Compound; System; Method; Remark; Lowest temperature of the ALD window (scanned from 50 to 400 °C) [°C]
thermal ALD of Rh on Rh(111) from Rh(hfac)(CO)2, then HI, then H2; doses: 10 Pa for 2 s then 100 Pa for 10 s then 100 Pa for 10 s, with 5 s purges, hfac: hexafluoroacetylacetonate; a mean-field microkinetic model on RPBE//rev-vdW-DF2 (worse than guessing on published processes); "this model missed its lab check; the model has no sink for the precursor's carbon, so any that stays limits growth; near this end, the cycles swing, perhaps falsely, and their mean is taken"; 300
thermal ALD of Ru on Ru(0001) from Ru(cod)(CO)3, then O2; doses: 10 Pa for 2 s then 100 Pa for 10 s, with 5 s purges, cod: 1,5-cyclooctadiene; a mean-field microkinetic model on r2SCAN+rVV10//rev-vdW-DF2 (worse than guessing on published processes); "this model missed its lab check; the model has no sink for the precursor's carbon, so any that stays limits growth; near this end, the cycles swing, perhaps falsely, and their mean is taken"; 325
thermal Ir ALD on Ir(111) with CpIr(C2H4)2 as the precursor, O3 as the first co-reactant and H2 as the second; doses: 10 Pa for 2 s then 100 Pa for 10 s then 100 Pa for 10 s, with 5 s purges; a mean-field microkinetic model on rev-vdW-DF2 (worse than guessing on published processes); "this model missed its lab check; the model has no sink for the precursor's carbon, so any that stays limits growth; the precursor may go on decomposing, so the real window may end far lower; the film may be impure"; 175
thermal ALD of Ni2Si on Ni-terminated δ-Ni2Si(100) (axes b < a < c) from Ni(tmeda)Cl2, then SiHCl3, then H2; doses: 10 Pa for 2 s then 100 Pa for 10 s then 100 Pa for 10 s, with 5 s purges, tmeda: tetramethylethylenediamine; a mean-field microkinetic model on RPBE//rev-vdW-DF2 (worse than guessing on published processes); "this model missed its lab check; growth from the precursor alone may be false; the model has no sink for the precursor's carbon, so any that stays limits growth; some by-products' volatility is assumed; the precursor may be bound too weakly, as this method favours another spin; a dose's limit may be the assumed depth at some temperatures"; 100